DFT results

When tetragonal ScNbSn in P4/nmm, #129 (at the lattice parameters of ScNbGe) is calculated with OFR2, the density of states within about 0.2 eV of the Fermi level is 0.925 states/eV per atom.
We ran rSCAN on TaHfMo4 in P-3m1 (on the lattice of TaNbMo4) and found that its density of states within about 0.2 eV of the Fermi level is 0.706 states/eV per atom.
When cubic CdLa<sub>3</sub>O in Pm-3m, #221 (uniaxially strained by +2% along [110]) is calculated with DFT-PBEsol (remark: doubtful), the density of states within about 0.2 eV of the Fermi level is 0.676 states/eV per atom.
We ran OFR2 on tetragonal V<sub>4</sub>Cr in I4/m, #87 and found that its density of states within about 0.2 eV of the Fermi level is 1.416 states/eV per atom.
We ran DFT-r2SCAN on orthorhombic Hf<sub>4</sub>CN<sub>3</sub> in Pmmm, #47 and found that its density of states within about 0.2 eV of the Fermi level is 0.277 states/eV per atom, its shear modulus (Hill average) is 185.9 GPa, its Young's modulus (Hill average) is 456.5 GPa, its Poisson's ratio (Hill average) is 0.228, its longitudinal speed of sound in a polycrystal is 6.229 km/s and its transverse speed of sound in a polycrystal is 3.697 km/s.
We ran DFT (LDA) on rhombohedral MgCdPd<sub>3</sub>Si in R3m, #160 (+1.6% [1-100] uniaxial strain, lateral dimensions fixed) and found that its density of states within about 0.2 eV of the Fermi level is 0.224 states/eV per atom.
We ran DFT-HSE06 on cubic ScAuZnAl in F-43m, #216 and found that its density of states within about 0.2 eV of the Fermi level is 0.239 states/eV per atom, its mean Fermi velocity is 10.09 10⁵ m/s, its shear modulus (Hill average) is 36.70 GPa, its Young's modulus (Hill average) is 98.81 GPa, its elastic constant C11 is 131.2 GPa and its elastic constant C12 is 94.84 GPa.
We ran r2SCAN+SOC on tetragonal BaMg<sub>2</sub>Cu<sub>2</sub> in I4/mmm, #139 (uniaxially strained by +1.5% along [001]) and found that its density of states within about 0.2 eV of the Fermi level is 0.530 states/eV per atom and its uniaxial stress, positive in tension is 0.554 GPa.
When trigonal MgYAlSn<sub>2</sub> in P3m1, #156 is calculated with HSE03, the density of states within about 0.2 eV of the Fermi level is 0.154 states/eV per atom, the shear modulus (Hill average) is 31.48 GPa, the Young's modulus (Hill average) is 79.60 GPa, the elastic constant C11 is 101.4 GPa, the elastic constant C12 is 40.71 GPa and the elastic constant C13 is 32.11 GPa.
We ran HLE17 on CuSiAsSe in R3m (on the lattice of CuSiAsS) and found that its density of states within about 0.2 eV of the Fermi level is 0.023 states/eV per atom.
When WRu2Ga in Fm-3m is calculated with DFT-HSE06, the density of states within about 0.2 eV of the Fermi level is 1.115 states/eV per atom and the mean Fermi velocity is 2.629 10⁵ m/s.
We ran DFT-PBEsol on rhombohedral ordered Sn<sub>0.875</sub>Si<sub>0.125</sub> in R3m, #160 ((11-20) in-plane biaxial strain of +0.75%) and found that its density of states within about 0.2 eV of the Fermi level is 0.084 states/eV per atom, its energy relative to the unstrained cell is 0.987 meV/atom and its mean in-plane stress, positive in tension is 0.624 GPa.
When orthorhombic NbHfB<sub>2</sub> in Amm2, #38 is calculated with DFT-HSE06, the density of states within about 0.2 eV of the Fermi level is 0.281 states/eV per atom and the mean Fermi velocity is 6.213 10⁵ m/s.
When HfNi2B2 in I4/mmm is calculated with DFT-PBEsol, the density of states within about 0.2 eV of the Fermi level is 0.536 states/eV per atom, the shear modulus (Hill average) is 158.5 GPa, the Young's modulus (Hill average) is 394.6 GPa, the elastic constant C11 is 403.8 GPa, the elastic constant C12 is 190.6 GPa and the elastic constant C13 is 166.2 GPa.
We ran DFT-r2SCAN on Cd4STe3 in C2/m and found that its density of states within about 0.2 eV of the Fermi level is 0.241 states/eV per atom.
When cubic Cu<sub>7</sub>Ge in Fm-3m, #225 is calculated with DFT-r2SCAN, the density of states within about 0.2 eV of the Fermi level is 0.255 states/eV per atom.